Calculated properties

| crystal | system | theory | remark | shortest bond length W-W [Å] | longest bond length W-W [Å] | bond length W-O (to the adsorbate) [Å] |
|---|---|---|---|---|---|---|
| bare W(110) slab | surface W atom (bonded to 10 W, and to O of the adsorbate; 0.1 Å above the adsorbate-free surface's top heavy atom; one of 2 alike) beside intact adsorbed CoCp(CO)2, adsorption density 0.88 nm⁻² | r2SCAN+rVV10 | at best metastable, as a reacted form is lower | 2.69 | 3.25 | 2.31 |